r²SCAN predicts that trigonal ThCu2P2 (P-3m1, no. 164) (T/K = 300) has a cubic forces at classical thermal displacements percent of harmonic of 19, a four phonon percent of heat carrying phonons scattering of 36 and a tunnelling percent of conductivity of 1.
r²SCAN predicts that HgAl2S4 (I-4) (at 600 K) has a cubic forces at classical thermal displacements percent of harmonic of 26, a four phonon percent of heat carrying phonons scattering of 31 and a tunnelling percent of conductivity of 15.
r2SCAN+rVV10 predicts that trigonal Ba3Te2Se (P-3m1, no. 164) (T/K = 300) has a cubic forces at classical thermal displacements percent of harmonic of 20, a four phonon percent of heat carrying phonons scattering of 15 and a tunnelling percent of conductivity of 2.
r2SCAN+rVV10 predicts that AlSiAsSe (P3m1) (at 300 K) has a cubic forces at classical thermal displacements percent of harmonic of 16, a four phonon percent of heat carrying phonons scattering of 8 and a tunnelling percent of conductivity of 0.00.
r2SCAN+rVV10 predicts that trigonal SnP2O6F2 (P-3, no. 147) (T/K = 600) has a cubic forces at classical thermal displacements percent of harmonic of 18, a four phonon percent of heat carrying phonons scattering of 24 and a tunnelling percent of conductivity of 16.
r2SCAN+rVV10 predicts that Sn3GeS4 (Pm) (at 300 K) has a cubic forces at classical thermal displacements percent of harmonic of 21, a four phonon percent of heat carrying phonons scattering of 9 and a tunnelling percent of conductivity of 5.
r2SCAN+rVV10 gives monoclinic protactinium oxytribromide (C2/m, no. 12) (T/K = 300) a cubic forces at classical thermal displacements percent of harmonic of 18, a four phonon percent of heat carrying phonons scattering of 23 and a tunnelling percent of conductivity of 8.
r²SCAN gives tetragonal vanadium antimonate (I41md, no. 109) (T/K = 600) a cubic forces at classical thermal displacements percent of harmonic of 19, a four phonon percent of heat carrying phonons scattering of 4 and a tunnelling percent of conductivity of 4.